Simulation summary

Compound, Space group, Method, RI at 589 nm (polarization ⊥ c), Refractive index n_c at 589 nm
NpLiKF6, P-31c, r2SCAN shifted to the HSE06 gap, 1.45, 1.43
ZnCaPF, P4/nmm, r2SCAN shifted to the HSE06 gap, 2.90, 2.62